First-principles data

With r2SCAN+rVV10, we obtain for Bi2TeS2 [R3m] a shear modulus μ of 20.6 GPa, an elastic modulus (E) of 51.5 GPa, a Poisson's ratio of 0.25, a calculated density of 7.03 g cm⁻³, a bulk modulus of 30.9 GPa and a universal anisotropy of 1.6. With r²SCAN, we obtain for In2ZnGeO6 [R3] a shear modulus μ of 65.1 GPa, an elastic modulus (E) of 171 GPa, a Poisson's ratio of 0.31, a calculated density of 6.88 g cm⁻³, a bulk modulus of 146 GPa and a universal anisotropy of 0.95.